Calculated properties

| Compound | Space group | Functional | Calculated electronic band gap [eV] |
|---|---|---|---|
| Cu2ScTe3 | C2/m | HSE06 | 0.00 |